Calculated properties

Within BEEF-vdW + harmonic transition-state theory on rescaled rev-vdW-DF2 geometries and vibrations, H diffusing outward at the Si-terminated (112) surface of WSi₂ (tetragonal) (1.2 H atoms/nm², from its most stable site 2.15 to 4.3 Å deep to that up to 2.15 Å deep, no tunneling) (remark: not checked against measurements) is found to have a base-10 logarithm of the rate constant in s⁻¹ at 200 °C of 12.8, a base-10 logarithm of the rate constant in s⁻¹ at 300 °C of 12.9 and a base-10 logarithm of the rate constant in s⁻¹ at 400 °C of 12.9. the gas-phase reaction Al(N(CH3)2)2(dmap) → Al(CH3N(CH3)CH2CH(CH2)O)(N(CH3)2) + HN(CH3)2 (dmap: 1-dimethylamino-2-propoxide) was studied in transition-state theory on ωB97M-V//PBE0-D3(BJ) with Lindemann falloff (remark: this method missed its lab check on main-group rates), where its log10 of the rate constant in s⁻¹ at 300 °C in 100 Pa of N₂ equals -7.5. Within transition-state theory on r2SCAN+rVV10, the reaction Si-Si + H2 → Si-H + H-Si of one molecule with one Si-Si bond in amorphous SiC:H dielectric whose H atomic fraction is 42% (represented by Si₄₀C₄₄H₆₀) (at one 2.28 Å bond picked as typical, with the attacked Si bonded to 2 C and 2 Si, and the leaving Si to 3 C and 1 Si at angles of 103°, 112° and 117° to the bond) (remark: not checked against measurements; the glass is a bond-switching model; other bonds change too; may be several orders of magnitude too high; leaves out any barrier to the bond's final parting; no tunnelling or back reaction) is found to have a base-10 logarithm of the unimolecular rate constant in s⁻¹ for reaction of the pre-reactive complex at 25 °C of -30.4 and a reaction rate per bond at 25 °C in equilibrium with a gas reservoir at 1 bar (log10 of the value in s⁻¹) of -37.6. Within transition-state theory on r2SCAN+rVV10, the reaction Si-N + H2 → Si-H + H-N of one molecule with one Si-N bond in silicon-rich amorphous SiN:H containing 13 at.% hydrogen (modeled as Si₅₂N₅₆H₁₆) (at one 1.71 Å bond picked as typical, with the attacked Si bonded to 4 N, and the leaving N to 3 Si at angles of 105° and 117° to the bond) (remark: not checked against measurements; the glass is a bond-switching model; other bonds change too; may be several orders of magnitude too high; the attacked bond doesn't fully break; no tunnelling or back reaction) is found to have a base-10 logarithm of the unimolecular rate constant in s⁻¹ for reaction of the pre-reactive complex at 25 °C of -28.8 and a reaction rate per bond at 25 °C in equilibrium with a gas reservoir at 1 bar (log10 of the value in s⁻¹) of -33.5. N migration toward the Ni/Si-terminated (111) face of NiSi from just beneath it (axes b < a < c, 1.3 N atoms/nm², from its most stable site 2.15 to 4.3 Å deep to that up to 2.15 Å deep) was studied in RPBE + harmonic transition-state theory on rescaled rev-vdW-DF2 geometries and vibrations (remark: not checked against measurements; a whole plane shifted sideways, so it may depend on the slab's size), where its base-10 logarithm of the rate constant in s⁻¹ at 200 °C equals 4.3, its base-10 logarithm of the rate constant in s⁻¹ at 300 °C equals 5.8 and its base-10 logarithm of the rate constant in s⁻¹ at 400 °C equals 6.9. Within r2SCAN+rVV10 + harmonic transition-state theory on rescaled rev-vdW-DF2 geometries and vibrations, inward diffusion of N at the Mo(110) surface (the most weakly bound atom of an adsorbed layer of 5.3 N atoms/nm² (3 per cell), with the others left on the surface, from its most stable site up to 2.15 Å deep to that 2.15 to 4.3 Å deep) (remark: not checked against measurements) is found to have a base-10 logarithm of the rate constant in s⁻¹ at 200 °C of -4.6, a base-10 logarithm of the rate constant in s⁻¹ at 300 °C of -1.5 and a base-10 logarithm of the rate constant in s⁻¹ at 400 °C of 0.6. Within transition-state theory on PBE0-D3(BJ) with Lindemann falloff, the gas-phase reaction Al(CH3CH(CH3)O)(N(CH3)2)2 → AlH(N(CH3)2)2 + CH3C(CH3)O (remark: the same calculation in ωB97M-V missed its lab check on main-group rates; the saddle lies below the separated products) is found to have a log10 of the rate constant in s⁻¹ at 300 °C in 100 Pa of N₂ of -0.3. the gas-phase reaction Al(CH3CH(CH2)CH3)2(N(CH3)2) → AlH(CH3CH(CH2)CH3)(N(CH3)2) + CH3C(CH2)CH3 was studied in transition-state theory on ωB97M-V//PBE0-D3(BJ) with Lindemann falloff (remark: this method missed its lab check on main-group rates), where its log10 of the rate constant in s⁻¹ at 300 °C in 100 Pa of N₂ equals 0.7. Within rev-vdW-DF2 + harmonic transition-state theory, outward diffusion of H at the Si-terminated NiSi2(111) surface (the most weakly bound atom of an adsorbed layer of 9.8 H atoms/nm² (5 per cell), with the others left on the surface, from its most stable site up to 2.58 Å deep to that on the surface, no tunneling) (remark: not checked against measurements) is found to have a base-10 logarithm of the rate constant in s⁻¹ at 200 °C of 10.2, a base-10 logarithm of the rate constant in s⁻¹ at 300 °C of 10.8 and a base-10 logarithm of the rate constant in s⁻¹ at 400 °C of 11.1. Within RPBE + harmonic transition-state theory on rescaled rev-vdW-DF2 geometries and vibrations, outward diffusion of O at the Al/Rh-terminated RhAl(110) surface (the most weakly bound atom of an adsorbed layer of 5.3 O atoms/nm² (4 per cell), with the others left on the surface, from its most stable site up to 2.15 Å deep to that on the surface) (remark: not checked against measurements) is found to have a base-10 logarithm of the rate constant in s⁻¹ at 200 °C of 12.0, a base-10 logarithm of the rate constant in s⁻¹ at 300 °C of 12.1 and a base-10 logarithm of the rate constant in s⁻¹ at 400 °C of 12.3. Within transition-state theory on r2SCAN+rVV10, the reaction Si-O + HF → Si-F + H-O of one molecule with one Si-O bond in vitreous Al₂SiO₅ (at one 1.7 Å bond picked as typical, with the attacked Si bonded to 4 O, and the leaving O to 2 Si and 1 Al at angles of 92° and 139° to the bond) (remark: not checked against measurements; a learned potential made the glass; other bonds change too; may be several orders of magnitude too high; the search is unsure in glasses with a metal; includes the molecule's move from another atom, where it may react more easily; no tunnelling or back reaction) is found to have a base-10 logarithm of the unimolecular rate constant in s⁻¹ for reaction of the pre-reactive complex at 25 °C of -9.6. near-surface N diffusion into the Al-terminated Al₃Ta(110) slab (1.4 N atoms/nm², from its most stable site on the surface to that up to 2.15 Å deep) was studied in BEEF-vdW + harmonic transition-state theory on rescaled rev-vdW-DF2 geometries and vibrations (remark: not checked against measurements; a lower route may have been missed), where its base-10 logarithm of the rate constant in s⁻¹ at 200 °C equals -7.6, its base-10 logarithm of the rate constant in s⁻¹ at 300 °C equals -4.0 and its base-10 logarithm of the rate constant in s⁻¹ at 400 °C equals -1.5. out-diffusion of carbon at the C54-TiSi₂(111) surface with Si termination (axes a < b < c, 1.5 C atoms/nm², from its most stable site 2.15 to 4.3 Å deep to that up to 2.15 Å deep) was studied in RPBE + harmonic transition-state theory on rescaled rev-vdW-DF2 geometries and vibrations (remark: not checked against measurements; the clean surface is partly reconstructed), where its base-10 logarithm of the rate constant in s⁻¹ at 200 °C equals 8.4, its base-10 logarithm of the rate constant in s⁻¹ at 300 °C equals 9.2 and its base-10 logarithm of the rate constant in s⁻¹ at 400 °C equals 9.8. outward B diffusion at Pt(111) (2.1 B atoms/nm², from its most stable site 2.15 to 4.3 Å deep to that up to 2.15 Å deep) was studied in RPBE + harmonic transition-state theory on rescaled rev-vdW-DF2 geometries and vibrations (remark: not checked against measurements), where its base-10 logarithm of the rate constant in s⁻¹ at 200 °C equals -0.8, its base-10 logarithm of the rate constant in s⁻¹ at 300 °C equals 1.6 and its base-10 logarithm of the rate constant in s⁻¹ at 400 °C equals 3.3. the gas-phase reaction Al(CH3)3 → Al(CH2)(CH3) + CH4 was studied in transition-state theory on CCSD(T)//PBE0-D3(BJ) with Lindemann falloff (remark: the same calculation in ωB97M-V missed its lab check on main-group rates), where its log10 of the rate constant in s⁻¹ at 300 °C in 100 Pa of N₂ equals -16.5. H diffusion toward the bulk at the tetragonal MoSi₂(112) surface with Si termination (1.2 H atoms/nm², from its most stable site up to 2.15 Å deep to that 2.15 to 4.3 Å deep, no tunneling) was studied in r2SCAN+rVV10 + harmonic transition-state theory on rescaled rev-vdW-DF2 geometries and vibrations (remark: not checked against measurements), where its base-10 logarithm of the rate constant in s⁻¹ at 200 °C equals 9.8, its base-10 logarithm of the rate constant in s⁻¹ at 300 °C equals 10.4 and its base-10 logarithm of the rate constant in s⁻¹ at 400 °C equals 10.8. Within RPBE + harmonic transition-state theory on rescaled rev-vdW-DF2 geometries and vibrations, outward diffusion of H at the Al-terminated γ-TiAl(110) surface (indices of the four-atom cell, 1.5 H atoms/nm², from its most stable site up to 2.15 Å deep to that on the surface, no tunneling) (remark: not checked against measurements) is found to have a base-10 logarithm of the rate constant in s⁻¹ at 200 °C of 7.7, a base-10 logarithm of the rate constant in s⁻¹ at 300 °C of 8.6 and a base-10 logarithm of the rate constant in s⁻¹ at 400 °C of 9.2. Within rev-vdW-DF2 + harmonic transition-state theory, outward H diffusion at Cu(111) (the most weakly bound atom of an adsorbed layer of 15.8 H atoms/nm² (8 per cell), with the others left on the surface, from its most stable site up to 2.15 Å deep to that on the surface, no tunneling) (remark: not checked against measurements; metastable, as a structure with another adatom moved lies lower) is found to have a base-10 logarithm of the rate constant in s⁻¹ at 200 °C of 11.1, a base-10 logarithm of the rate constant in s⁻¹ at 300 °C of 11.4 and a base-10 logarithm of the rate constant in s⁻¹ at 400 °C of 11.6. Within transition-state theory on r2SCAN+rVV10, the reaction In-O + H2O → In-OH + H-O of one molecule with one In-O bond in vitreous InGaZnO₄ (at one 2.09 Å bond picked as typical, with the attacked In bonded to 5 O, and the leaving O to 1 Ga, 1 Zn and 1 In at angles of 102° and 137° to the bond) (remark: not checked against measurements; a learned potential made the glass; other bonds change too; the search is unsure in glasses with a metal; includes the molecule's move from another atom, where it may react more easily; rough, as the saddle's unstable mode wasn't resolved; the attacked bond doesn't fully break; no tunnelling or back reaction) is found to have a base-10 logarithm of the unimolecular rate constant in s⁻¹ for reaction of the pre-reactive complex at 400 °C of 2.0 and a base-10 logarithm of the unimolecular rate constant in s⁻¹ for reaction of the pre-reactive complex at 900 °C of 6.8. inward migration of oxygen at the Al/Sc-terminated (111) surface of Al₃Sc (the most weakly bound atom of an adsorbed layer of 10.3 O atoms/nm² (9 per cell), with the others left on the surface, from its most stable site up to 2.15 Å deep to that 2.15 to 4.3 Å deep) was studied in rev-vdW-DF2 + harmonic transition-state theory (remark: not checked against measurements; the layer reconstructs the surface, and other reconstructions may be lower), where its base-10 logarithm of the rate constant in s⁻¹ at 200 °C equals -6.4, its base-10 logarithm of the rate constant in s⁻¹ at 300 °C equals -3.0 and its base-10 logarithm of the rate constant in s⁻¹ at 400 °C equals -0.5. Within RPBE + harmonic transition-state theory on rescaled rev-vdW-DF2 geometries and vibrations, inward diffusion of O at the ferromagnetic Co(0001) surface (2.1 O atoms/nm², from its most stable site on the surface to that up to 2.15 Å deep) is found to have a base-10 logarithm of the rate constant in s⁻¹ at 200 °C of -15.0, a base-10 logarithm of the rate constant in s⁻¹ at 300 °C of -10.1 and a base-10 logarithm of the rate constant in s⁻¹ at 400 °C of -6.6. the gas-phase reaction SiCl3OCH(CH2N(CH3)2)(CH3) → CH3N(CH3)CH2CHCH2 + SiCl3OH was studied in transition-state theory on r2SCAN-D4//PBE0-D3(BJ) with Lindemann falloff (remark: the same calculation in ωB97M-V missed its lab check on main-group rates), where its log10 of the rate constant in s⁻¹ at 300 °C in 100 Pa of N₂ equals -5.5. The reaction Si-CH3 + H2O → Si-OH + CH4 of one molecule with one Si-CH3 bond in low-k organosilicate glass (SiCOH) with a 2:3 CH3:Si ratio (Si₂₇C₁₈O₄₅H₅₄ supercell) (at one 1.84 Å bond picked for a low product, with the attacked Si bonded to 3 O and 1 C, and the leaving C to 3 H and 1 Si at angles of 107°, 112° and 113° to the bond) was studied in transition-state theory on r2SCAN+rVV10 (remark: not checked against measurements; the glass is a bond-switching model; may be several orders of magnitude too high; no tunnelling or back reaction), where its base-10 logarithm of the unimolecular rate constant in s⁻¹ for reaction of the pre-reactive complex at 25 °C equals -22.1 and its reaction rate per bond at 25 °C in equilibrium with a gas reservoir at 1 bar (log10 of the value in s⁻¹) equals -26.2. Within rev-vdW-DF2 + harmonic transition-state theory, H diffusion toward the bulk at the Rh(110) surface (1.6 H atoms/nm², from its most stable site on the surface to that up to 2.15 Å deep, no tunneling) is found to have a base-10 logarithm of the rate constant in s⁻¹ at 200 °C of 4.6, a base-10 logarithm of the rate constant in s⁻¹ at 300 °C of 6.0 and a base-10 logarithm of the rate constant in s⁻¹ at 400 °C of 7.0. The reaction Si-O + H2 → Si-H + H-O of one molecule with one Si-O bond in organosilicate glass (SiCOH) with 25% of the bridging O atoms replaced by CH₂ (Si₃₂C₁₆O₄₈H₃₂ supercell) (at one 1.63 Å bond picked for a low transition state, with the attacked Si bonded to 3 O and 1 C, and the leaving O to 2 Si at an angle of 127° to the bond) was studied in transition-state theory on r2SCAN+rVV10 (remark: not checked against measurements; the glass is a bond-switching model; may be several orders of magnitude too high; the highest of 2 saddles; no tunnelling or back reaction), where its base-10 logarithm of the unimolecular rate constant in s⁻¹ for reaction of the pre-reactive complex at 25 °C equals -29.9 and its reaction rate per bond at 25 °C in equilibrium with a gas reservoir at 1 bar (log10 of the value in s⁻¹) equals -34.2. Within transition-state theory on CCSD(T)//PBE0-D3(BJ) with Lindemann falloff, the gas-phase reaction Zn(C2H5)(acac) → ZnH(acac) + C2H4 (acac: acetylacetonate) (remark: the same calculation in ωB97M-V missed its lab check on main-group rates) is found to have a log10 of the rate constant in s⁻¹ at 300 °C in 100 Pa of N₂ of -5.7. Within transition-state theory on r2SCAN+rVV10, the reaction Hf-N + NH3 → Hf-NH2 + H-N of one molecule with one Hf-N bond in vitreous Hf₂Si₂O₅N₂ (at one 2.06 Å bond picked for a low transition state, with the attacked Hf bonded to 3 O and 2 N, and the leaving N to 4 Hf at angles of 94°, 103° and 136° to the bond) (remark: not checked against measurements; a learned potential made the glass; other bonds change too; the search is unsure in glasses with a metal; the attacked bond doesn't fully break; no tunnelling or back reaction) is found to have a base-10 logarithm of the unimolecular rate constant in s⁻¹ for reaction of the pre-reactive complex at 400 °C of 3.0, a reaction rate per bond at 400 °C in equilibrium with a gas reservoir at 1 bar (log10 of the value in s⁻¹) of 3.0, a base-10 logarithm of the unimolecular rate constant in s⁻¹ for reaction of the pre-reactive complex at 900 °C of 7.3 and a reaction rate per bond at 900 °C in equilibrium with a gas reservoir at 1 bar (log10 of the value in s⁻¹) of 5.2. Within transition-state theory on r2SCAN+rVV10, the reaction Si-N + H2S → Si-SH + H-N of one molecule with one Si-N bond in hydrogenated amorphous silicon carbon nitride (SiCN:H) with 39 at.% H (model composition Si₃₆N₂₂C₂₈H₅₄) (at one 1.71 Å bond picked for a low transition state, with the attacked Si bonded to 4 N, and the leaving N to 1 H and 2 Si at angles of 112° and 127° to the bond) (remark: not checked against measurements; the glass is a bond-switching model; may be several orders of magnitude too high; rough, as the saddle's unstable mode wasn't resolved; the attacked bond doesn't fully break; a higher saddle may lie on the way; the product is barely a minimum; no tunnelling or back reaction) is found to have a base-10 logarithm of the unimolecular rate constant in s⁻¹ for reaction of the pre-reactive complex at 25 °C of 0.7 and a reaction rate per bond at 25 °C in equilibrium with a gas reservoir at 1 bar (log10 of the value in s⁻¹) of -0.4. Within BEEF-vdW + harmonic transition-state theory on rescaled rev-vdW-DF2 geometries and vibrations, near-surface O diffusion into the Si-terminated TaSi₂(10-12) slab (1.0 O atoms/nm², from its most stable site up to 2.15 Å deep to that 2.15 to 4.3 Å deep) (remark: not checked against measurements) is found to have a base-10 logarithm of the rate constant in s⁻¹ at 200 °C of 4.2, a base-10 logarithm of the rate constant in s⁻¹ at 300 °C of 5.7 and a base-10 logarithm of the rate constant in s⁻¹ at 400 °C of 6.7. The reaction Ga-O + H2O → Ga-OH + H-O of one molecule with one Ga-O bond in vitreous Ga₂O₃ (at one 1.84 Å bond picked as typical, with the attacked Ga bonded to 5 O, and the leaving O to 3 Ga at angles of 99° and 129° to the bond) was studied in transition-state theory on r2SCAN+rVV10 (remark: not checked against measurements; a learned potential made the glass; other bonds change too; the search is unsure in glasses with a metal; includes the molecule's move from another atom, where it may react more easily; the attacked bond doesn't fully break; no tunnelling or back reaction), where its base-10 logarithm of the unimolecular rate constant in s⁻¹ for reaction of the pre-reactive complex at 400 °C equals 0.0 and its base-10 logarithm of the unimolecular rate constant in s⁻¹ for reaction of the pre-reactive complex at 900 °C equals 5.7. outward N diffusion at W(110) (the most weakly bound atom of an adsorbed layer of 5.3 N atoms/nm² (3 per cell), with the others left on the surface, from its most stable site 2.15 to 4.3 Å deep to that up to 2.15 Å deep) was studied in BEEF-vdW + harmonic transition-state theory on rescaled rev-vdW-DF2 geometries and vibrations (remark: not checked against measurements), where its base-10 logarithm of the rate constant in s⁻¹ at 200 °C equals 0.6, its base-10 logarithm of the rate constant in s⁻¹ at 300 °C equals 2.8 and its base-10 logarithm of the rate constant in s⁻¹ at 400 °C equals 4.3. Within transition-state theory on ωB97M(2)//PBE0-D3(BJ) with Lindemann falloff, the gas-phase reaction Al(CH3CH(CH2)CH3)I2 → Al(CH3)I2 + CH3CHCH2 (remark: the same calculation in ωB97M-V missed its lab check on main-group rates) is found to have a log10 of the rate constant in s⁻¹ at 300 °C in 100 Pa of N₂ of -1.6.